At the LC-ωPBE-D3(BJ)/SMD//B3LYP-D4 level, the aqueous substitution reaction between H3PO4 and W(O)2(OH)(OW(O)2(OH)) yielding W(O)2(OH)(OP(O)(OH)2) and W(O)2(OH)2 (undissociated molecules at 1 mol/L in pure water, no explicit solvent) (remark: checked against only a few measurements) shows a Gibbs energy of reaction at 25 °C of 13.2 kJ/mol. According to ωB97M-V/C-PCM//B3LYP-D4, the H2O + SiH(OH)(SiH3)2 reaction yielding Si(OH)2(SiH3)2 + H2 in water (undissociated molecules at 1 mol/L in pure water, no explicit solvent) (remark: checked against only a few measurements) has a Gibbs energy of reaction at 25 °C of -81.1 kJ/mol. At the ωB97M-V/SMD//B3LYP-D4 level, the Si(OH)(CH3)(OSiH3)2 + H2O reaction yielding CH4 + Si(OH)2(OSiH3)2 in water (undissociated molecules at 1 mol/L in pure water, no explicit solvent) (remark: checked against only a few measurements) shows a Gibbs energy of reaction at 25 °C of -96.2 kJ/mol and an electronic energy of reaction of -86.4 kJ/mol. At the r²SCAN-D4/SMD//B3LYP-D4 level, the CH3C(O)OOH + Ge(OH)3(SiH3) reaction yielding CH3COOH + Ge(OH)3(OSiH3) in water (undissociated molecules at 1 mol/L in pure water, no explicit solvent) (remark: checked against only a few measurements) shows a Gibbs energy of reaction at 25 °C of -430.7 kJ/mol.